{"compound": "MnS2O6F2", "space_group": "P-3, no. 147", "method": "r2SCAN+rVV10", "largest spin moment on one atom [μB]": 4.437}
{"compound": "Zr3TiN4", "space_group": "Cmmm", "system": "neutral Ti vacancy, 32-atom cell, from the pure elements", "method": "PBEsol", "formation energy [eV]": 3.25}
{"compound": "GaAs", "space_group": "P42/mnm, no. 136", "system": "(100)-oriented surface, 6.9-Å-thick slab", "measured": "GaAs (F-43m): electron affinity 4 eV (single crystal, (100) face, photoemission yield spectroscopy)", "method": "HSE06", "electron affinity [eV]": 4.00}
{"compound": "ZrW2O8", "space_group": "Pmn21, no. 31", "system": "Ta_Zr, 1 out of 4", "method": "optB88-vdW", "remark": "doubtful: the moment doesn't fit the electron count, so bands are partly filled on this k-mesh", "net spin moment of the cell [μB]": 0.749, "largest spin moment on one atom [μB]": 0.246}
{"compound": "VSnO2", "space_group": "R-3m, no. 166", "system": "(11-20)-oriented surface, 7.6-Å-thick slab", "method": "PBEsol", "remark": "doubtful: the cells may be in different spin or electronic states, so their differences needn't come from the stated change", "magnetic moment [μB per atom]": 0.20}
{"compound": "ordered BaZnSi0.5Sn0.5", "space_group": "P-6m2, no. 187", "system": "(11-20)-oriented surface, 4.5-Å-thick slab", "method": "HISS", "electron affinity [eV]": 2.26}
{"compound": "NbReS4", "space_group": "P-1, no. 2", "method": "r2SCAN+D3(BJ)", "lattice constant a [Å]": 6.354, "lattice constant b [Å]": 6.560, "lattice constant c [Å]": 6.593, "density [g/cm³]": 5.932, "mean distance to the nearest neighbour [Å]": 2.386, "mean spacing of the layers [Å]": 6.045}
{"compound": "FePd5Au2", "space_group": "I4/mmm, no. 139", "system": "Os_Fe, 1 out of 4", "method": "PBEsol", "density of states within about 0.4 eV of the Fermi level [states/eV per atom]": 1.078, "spin polarisation near the Fermi level [%]": -8.31, "net spin moment of the cell [μB]": 2.847, "largest spin moment on one atom [μB]": 3.358}